Compound; Space group; Method; Result
Na3InCl6; P-31c; r²SCAN+rVV10; "C11 33.8 GPa; C12 18.8 GPa; C13 16.2 GPa; C33 37.1 GPa; C44 10.3 GPa; C15 0.8 GPa"
silicon ditelluride (SiTe2); Ibam; r²SCAN+rVV10; "C11 17.5 GPa; C12 9.9 GPa; C13 -1.2 GPa; C22 16.4 GPa; C23 5.5 GPa; C33 71.7 GPa"